Task: estimate the HSE06 result for Pb₃S₂BrCl [Cm] (remark: doubtful: it includes the strain energy of another functional's geometry).
Answer: mixing energy relative to Pb₃S₂Br₂ and Pb₃S₂Cl₂ in the C2/m structure 0.957 meV per atom